the barium lead titanium oxide BaPbTi2O6 (space group Pmm2) was studied in GGA-PBEsol, where its lowest optical phonon at the zone centre (negative if imaginary) equals -39.94 cm⁻¹. Ni6CuGe (space group P-6m2) was studied in GGA-PBEsol, where its net moment equals 0.19 μB/atom.